DFT results

Within r²SCAN with HSE06 band edges, Ag on Si's site in ZrSiO4 [I41/amd] is found to have a ZPL position for electron capture by a center of charge -1 of 3.37 eV, an E$_{rel}$ (e⁻ capture at q = -1) of 0.74 eV, a mean phonon energy of the q → q − 1 electron-capture transition with q = -1 of 78 meV, a lower limit on the Huang–Rhys factor for electron capture by a center of charge -1 of 9.5, a classical barrier for electron capture by multiphonon emission at a center of charge -1 of 2.34 eV and an emission linewidth at 300 K for electron capture by the -1 charge state of 0.60 eV.
Within DD-RSH-CAM, the Mn$_{\mathrm{Si}}$ defect in hafnon (hafnium orthosilicate) (remark: this method missed its lab check on levels) is found to have a ZPL energy for hole capture by the -2 charge state of 5.11 eV, a relaxation energy E$_{rel}$ (hole capture, initial charge -2) of 1.51 eV, an average phonon energy for hole capture in charge state -2 of 87 meV, a lower limit on the Huang–Rhys factor for hole capture by a center of charge -2 of 17.4, a classical barrier ΔE$_b$ for non-radiative hole capture in the -2 charge state of 2.13 eV and a free-to-bound emission peak (radiative hole capture, initial q = -2) of 3.60 eV.
The P$_{\mathrm{i}}$ defect in PbZrO$_3$ (lead zirconium oxide) [Pbam] was studied in r²SCAN with HSE06 band edges (remark: a lower state may be missing), where its ZPL position for electron capture by a center of charge +4 equals 2.22 eV, its E$_{rel}$ (e⁻ capture at q = +4) equals 0.92 eV, its mean phonon energy of the q → q − 1 electron-capture transition with q = +4 equals 64 meV, its lower limit on the Huang–Rhys factor for electron capture by a center of charge +4 equals 14.4, its classical barrier for electron capture by multiphonon emission at a center of charge +4 equals 0.46 eV and its emission linewidth at 300 K for electron capture by the +4 charge state equals 0.62 eV.
Within HSE06, the Sn$_{\mathrm{Mg}}$ defect in MgZn$_7$Se$_8$ [F$\bar{4}$3m] (alloy with ordered site occupancies) is found to have a ZPL energy for hole capture by the +1 charge state of 1.43 eV, a relaxation energy E$_{rel}$ (hole capture, initial charge +1) of 0.54 eV, an average phonon energy for hole capture in charge state +1 of 22 meV, a lower limit on the Huang–Rhys factor for hole capture by a center of charge +1 of 24.3, a classical barrier ΔE$_b$ for non-radiative hole capture in the +1 charge state of 0.37 eV and a free-to-bound emission peak (radiative hole capture, initial q = +1) of 0.89 eV.
The Pb$_{\mathrm{Zn}}$ defect in zinc-blende ZnSe was studied in r²SCAN with HSE06 band edges, where its ZPL position for electron capture by a center of charge +1 equals 1.46 eV, its E$_{rel}$ (e⁻ capture at q = +1) equals 0.28 eV, its mean phonon energy of the q → q − 1 electron-capture transition with q = +1 equals 23 meV, its lower limit on the Huang–Rhys factor for electron capture by a center of charge +1 equals 12.1, its classical barrier for electron capture by multiphonon emission at a center of charge +1 equals 1.25 eV and its emission linewidth at 300 K for electron capture by the +1 charge state equals 0.29 eV.
Ca on Y's site in orthorhombic YF3 [Pnma] was studied in r²SCAN with HSE06 band edges + a polaron self-interaction correction (remark: this method missed its lab check on levels), where its ZPL position for electron capture by a center of charge 0 equals 8.07 eV, its E$_{rel}$ (e⁻ capture at q = 0) equals 2.67 eV, its mean phonon energy of the q → q − 1 electron-capture transition with q = 0 equals 54 meV, its lower limit on the Huang–Rhys factor for electron capture by a center of charge 0 equals 49.2, its classical barrier for electron capture by multiphonon emission at a center of charge 0 equals 2.74 eV and its emission linewidth at 300 K for electron capture by the 0 charge state equals 1.01 eV.
Al-site vanadium in InAl$_3$As$_4$ [P$\bar{4}$3m] (alloy with ordered site occupancies) was studied in HSE06 (remark: this method missed its lab check on levels), where its ZPL energy for hole capture by the -1 charge state equals 1.43 eV, its relaxation energy E$_{rel}$ (hole capture, initial charge -1) equals 0.17 eV, its average phonon energy for hole capture in charge state -1 equals 29 meV, its lower limit on the Huang–Rhys factor for hole capture by a center of charge -1 equals 5.9, its classical barrier ΔE$_b$ for non-radiative hole capture in the -1 charge state equals 2.30 eV and its free-to-bound emission peak (radiative hole capture, initial q = -1) equals 1.25 eV.
Within r²SCAN with HSE06 band edges, Sr on Al's site in luzonite Ga3AlAs4 [P-43m] (an ordered alloy) (remark: a lower state may be missing; this method missed its lab check on levels) is found to have a ZPL position for electron capture by a center of charge 0 of 1.19 eV, an E$_{rel}$ (e⁻ capture at q = 0) of 0.14 eV, a mean phonon energy of the q → q − 1 electron-capture transition with q = 0 of 19 meV, a classical barrier for electron capture by multiphonon emission at a center of charge 0 of 2.01 eV and an emission linewidth at 300 K for electron capture by the 0 charge state of 0.20 eV.
Within r²SCAN with HSE06 band edges, the P$_{\mathrm{Mg}}$ defect in MgZn$_3$Se$_4$ [P$\bar{4}$3m] (alloy with ordered site occupancies) is found to have a ZPL energy for hole capture by the 0 charge state of 1.74 eV, a relaxation energy E$_{rel}$ (hole capture, initial charge 0) of 0.95 eV, an average phonon energy for hole capture in charge state 0 of 16 meV, a lower limit on the Huang–Rhys factor for hole capture by a center of charge 0 of 58.8, a classical barrier ΔE$_b$ for non-radiative hole capture in the 0 charge state of 0.17 eV and an emission FWHM at 300 K for hole capture in charge state 0 of 0.53 eV.
Within HSE06, the Au$_{\mathrm{La}}$ defect in hexagonal lanthanum(III) oxide [P$\bar{3}$m1] (remark: the carriers may be the host's own; a charge may not be stable) is found to have a ZPL position for electron capture by a center of charge +3 of 4.44 eV, an E$_{rel}$ (e⁻ capture at q = +3) of 1.31 eV, a mean phonon energy of the q → q − 1 electron-capture transition with q = +3 of 92 meV, a lower limit on the Huang–Rhys factor for electron capture by a center of charge +3 of 14.3, a classical barrier for electron capture by multiphonon emission at a center of charge +3 of 1.87 eV and a vertical emission energy for radiative electron capture by the +3 state of 3.13 eV.
Within r²SCAN with HSE06 band edges, the Mn$_{\mathrm{Al}}$ defect in Al$_7$BN$_8$ [Cm] (atomically ordered alloy, substitution at the 4b Wyckoff site, 4 neighbouring N atoms, average site–N distance 1.90 Å) (remark: this method missed its lab check on levels) is found to have a ZPL energy for hole capture by the -1 charge state of 2.63 eV, a relaxation energy E$_{rel}$ (hole capture, initial charge -1) of 0.71 eV, an average phonon energy for hole capture in charge state -1 of 78 meV, a lower limit on the Huang–Rhys factor for hole capture by a center of charge -1 of 9.1, a classical barrier ΔE$_b$ for non-radiative hole capture in the -1 charge state of 1.30 eV and an emission FWHM at 300 K for hole capture in charge state -1 of 0.58 eV.
Within HSE06, Re on Mg's site in MgZnSe2 [P-4m2] (an ordered alloy) is found to have a ZPL position for electron capture by a center of charge +2 of 2.07 eV, an E$_{rel}$ (e⁻ capture at q = +2) of 0.25 eV, a mean phonon energy of the q → q − 1 electron-capture transition with q = +2 of 27 meV, a lower limit on the Huang–Rhys factor for electron capture by a center of charge +2 of 9.2, a classical barrier for electron capture by multiphonon emission at a center of charge +2 of 3.27 eV and a vertical emission energy for radiative electron capture by the +2 state of 1.82 eV.
Within HSE06, the Si$_{\mathrm{i}}$ defect in bixbyite scandium(III) oxide (remark: a lower state may be missing; a charge may not be stable; this method missed its lab check on levels) is found to have a ZPL energy for hole capture by the +1 charge state of 4.56 eV, a relaxation energy E$_{rel}$ (hole capture, initial charge +1) of 0.89 eV, an average phonon energy for hole capture in charge state +1 of 69 meV, a lower limit on the Huang–Rhys factor for hole capture by a center of charge +1 of 12.9, a classical barrier ΔE$_b$ for non-radiative hole capture in the +1 charge state of 3.78 eV and a free-to-bound emission peak (radiative hole capture, initial q = +1) of 3.67 eV.
Sr on Ga's site in Ga3AlP4 [P-43m] (an ordered alloy) was studied in DD-RSH-CAM (remark: this method missed its lab check on levels), where its ZPL position for electron capture by a center of charge 0 equals 1.67 eV, its E$_{rel}$ (e⁻ capture at q = 0) equals 0.17 eV, its mean phonon energy of the q → q − 1 electron-capture transition with q = 0 equals 31 meV, its classical barrier for electron capture by multiphonon emission at a center of charge 0 equals 3.29 eV, its vertical emission energy for radiative electron capture by the 0 state equals 1.50 eV and its emission linewidth at 300 K for electron capture by the 0 charge state equals 0.23 eV.
W on Pb's site in galena (PbS) [Fm-3m] was studied in HSE06 (remark: a charge may not be stable; this method missed its lab check on levels), where its ZPL position for electron capture by a center of charge +3 equals 0.46 eV, its E$_{rel}$ (e⁻ capture at q = +3) equals 0.26 eV, its mean phonon energy of the q → q − 1 electron-capture transition with q = +3 equals 30 meV, its lower limit on the Huang–Rhys factor for electron capture by a center of charge +3 equals 8.7 and its classical barrier for electron capture by multiphonon emission at a center of charge +3 equals 0.04 eV.
The Rh$_{\mathrm{Al}}$ defect in rhombohedral lanthanum aluminum oxide was studied in r²SCAN with HSE06 band edges, where its ZPL position for electron capture by a center of charge +1 equals 3.62 eV, its E$_{rel}$ (e⁻ capture at q = +1) equals 0.75 eV, its mean phonon energy of the q → q − 1 electron-capture transition with q = +1 equals 75 meV, its lower limit on the Huang–Rhys factor for electron capture by a center of charge +1 equals 10.0, its classical barrier for electron capture by multiphonon emission at a center of charge +1 equals 2.76 eV and its emission linewidth at 300 K for electron capture by the +1 charge state equals 0.59 eV.
Within HSE06, the Au$_{\mathrm{Ti}}$ defect in rhombohedral barium titanium oxide is found to have a ZPL energy for hole capture by the -2 charge state of 2.24 eV, a relaxation energy E$_{rel}$ (hole capture, initial charge -2) of 1.06 eV, an average phonon energy for hole capture in charge state -2 of 72 meV, a lower limit on the Huang–Rhys factor for hole capture by a center of charge -2 of 14.8, a classical barrier ΔE$_b$ for non-radiative hole capture in the -2 charge state of 0.33 eV and a free-to-bound emission peak (radiative hole capture, initial q = -2) of 1.18 eV.
Within r²SCAN with HSE06 band edges, Ti on Ga's site in Ga7AlAs8 [F-43m] (an ordered alloy, on the 24g site with 4 As neighbours at a mean 2.46 Å) (remark: this method missed its lab check on levels) is found to have a ZPL position for electron capture by a center of charge +1 of 0.89 eV.
The As$_{\mathrm{i}}$ defect in zinc-blende gallium(III) phosphide [F$\bar{4}$3m] was studied in DD-RSH-CAM (remark: a lower state may be missing; the guest may have taken a host atom's site; this method missed its lab check on levels), where its ZPL energy for hole capture by the -1 charge state equals 1.38 eV, its relaxation energy E$_{rel}$ (hole capture, initial charge -1) equals 0.24 eV, its average phonon energy for hole capture in charge state -1 equals 29 meV, its lower limit on the Huang–Rhys factor for hole capture by a center of charge -1 equals 8.6, its classical barrier ΔE$_b$ for non-radiative hole capture in the -1 charge state equals 1.31 eV and its free-to-bound emission peak (radiative hole capture, initial q = -1) equals 1.13 eV.
Within HSE06, the Br$_{\mathrm{S}}$ defect in 3R-molybdenum(IV) sulfide (Wyckoff 3a site, 3-fold coordinated by Mo, mean neighbour distance 2.40 Å) (remark: this method missed its lab check on levels) is found to have a ZPL energy for hole capture by the 0 charge state of 0.87 eV, a relaxation energy E$_{rel}$ (hole capture, initial charge 0) of 0.13 eV, an average phonon energy for hole capture in charge state 0 of 29 meV, a lower limit on the Huang–Rhys factor for hole capture by a center of charge 0 of 4.6, a classical barrier ΔE$_b$ for non-radiative hole capture in the 0 charge state of 0.99 eV and a free-to-bound emission peak (radiative hole capture, initial q = 0) of 0.73 eV.
Within HSE06, the Sc$_{\mathrm{Mg}}$ defect in Mg$_3$CdTe$_4$ [P$\bar{4}$3m] (alloy with ordered site occupancies) (remark: this method missed its lab check on levels) is found to have a ZPL energy for hole capture by the 0 charge state of 2.15 eV, a relaxation energy E$_{rel}$ (hole capture, initial charge 0) of 0.26 eV, an average phonon energy for hole capture in charge state 0 of 23 meV, a lower limit on the Huang–Rhys factor for hole capture by a center of charge 0 of 11.4, a classical barrier ΔE$_b$ for non-radiative hole capture in the 0 charge state of 3.46 eV and a free-to-bound emission peak (radiative hole capture, initial q = 0) of 1.89 eV.
Within HSE06, the Pd$_{\mathrm{Al}}$ defect in GaAl$_7$N$_8$ [Cm] (ordered compound, not a random alloy, Wyckoff site 2a, 4 × N at d$_{avg}$ = 1.90 Å) is found to have a ZPL position for electron capture by a center of charge 0 of 2.83 eV, an E$_{rel}$ (e⁻ capture at q = 0) of 0.56 eV, a mean phonon energy of the q → q − 1 electron-capture transition with q = 0 of 85 meV, a lower limit on the Huang–Rhys factor for electron capture by a center of charge 0 of 6.7, a classical barrier for electron capture by multiphonon emission at a center of charge 0 of 2.28 eV and a vertical emission energy for radiative electron capture by the 0 state of 2.26 eV.
Within HSE06, the Pd$_{\mathrm{i}}$ defect in B3 aluminium phosphide (remark: a lower state may be missing; this method missed its lab check on levels) is found to have a ZPL position for electron capture by a center of charge +1 of 2.11 eV, an E$_{rel}$ (e⁻ capture at q = +1) of 0.21 eV, a mean phonon energy of the q → q − 1 electron-capture transition with q = +1 of 43 meV, a lower limit on the Huang–Rhys factor for electron capture by a center of charge +1 of 4.7, a classical barrier for electron capture by multiphonon emission at a center of charge +1 of 4.41 eV and a vertical emission energy for radiative electron capture by the +1 state of 1.90 eV.
The Li$_{\mathrm{As}}$ defect in monoclinic arsenic(III) selenide [P2$_1$/c] (4e Wyckoff site, 3 Se neighbours, mean distance 2.42 Å) was studied in r²SCAN+rVV10 with HSE06 band edges, where its ZPL position for electron capture by a center of charge -1 equals 1.03 eV, its E$_{rel}$ (e⁻ capture at q = -1) equals 0.33 eV, its mean phonon energy of the q → q − 1 electron-capture transition with q = -1 equals 21 meV, its lower limit on the Huang–Rhys factor for electron capture by a center of charge -1 equals 16.1, its classical barrier for electron capture by multiphonon emission at a center of charge -1 equals 0.36 eV and its emission linewidth at 300 K for electron capture by the -1 charge state equals 0.32 eV.
Within r²SCAN with HSE06 band edges, the B$_{\mathrm{O}}$ defect in B-niobia [C2/c] (8f position, CN = 2 (Nb), average neighbour distance 1.94 Å) (remark: a lower state may be missing; an unsure finite-size correction) is found to have a ZPL energy for hole capture by the +4 charge state of 3.24 eV, a relaxation energy E$_{rel}$ (hole capture, initial charge +4) of 0.55 eV, an average phonon energy for hole capture in charge state +4 of 88 meV, a lower limit on the Huang–Rhys factor for hole capture by a center of charge +4 of 6.3, a classical barrier ΔE$_b$ for non-radiative hole capture in the +4 charge state of 3.25 eV and an emission FWHM at 300 K for hole capture in charge state +4 of 0.54 eV.
The Nb$_{\mathrm{Y}}$ defect in YAG (yttrium aluminum garnet) [Ia$\bar{3}$d] was studied in DD-RSH-CAM, where its ZPL position for electron capture by a center of charge +2 equals 4.52 eV, its E$_{rel}$ (e⁻ capture at q = +2) equals 1.01 eV, its mean phonon energy of the q → q − 1 electron-capture transition with q = +2 equals 83 meV, its lower limit on the Huang–Rhys factor for electron capture by a center of charge +2 equals 12.1, its classical barrier for electron capture by multiphonon emission at a center of charge +2 equals 3.05 eV and its vertical emission energy for radiative electron capture by the +2 state equals 3.51 eV.
Within r²SCAN with HSE06 band edges, the Re$_{\mathrm{Dy}}$ defect in bixbyite dysprosium(III) oxide (Wyckoff 8a site, 6-fold coordinated by O, mean neighbour distance 2.28 Å) is found to have a ZPL position for electron capture by a center of charge +2 of 3.11 eV, an E$_{rel}$ (e⁻ capture at q = +2) of 0.92 eV, a mean phonon energy of the q → q − 1 electron-capture transition with q = +2 of 75 meV, a lower limit on the Huang–Rhys factor for electron capture by a center of charge +2 of 12.2, a classical barrier for electron capture by multiphonon emission at a center of charge +2 of 1.31 eV and an emission linewidth at 300 K for electron capture by the +2 charge state of 0.65 eV.